First-principles data

Within r2SCAN meta-GGA, VCuCdO4 in Cm, #8 is found to have a mean distance between the copper site and the 5 closest atoms of 2.299 angstrom. Within r2SCAN meta-GGA, CuTe2S in Cm, #8 is found to have a mean distance between the copper site and the 5 closest atoms of 2.599 angstrom.